DFT results

* hexagonal La2O3 (P-3m1), Sr on La's site next to Y on La's site, charge 0, spin 1/2, about C1 symmetry, nucleus: La with 7 O at 2.32 to 2.85 Å, 2.85 Å from the atom with the most spin: hybrid DFT (HSE06) (remark: a lower, rearranged state exists; the isotropic part lacks core polarization) principal ¹³⁹La hyperfine value (smallest in size) -12.1 MHz, principal ¹³⁹La hyperfine value (middle in size) -12.3 MHz, principal ¹³⁹La hyperfine value (largest in size) 19.9 MHz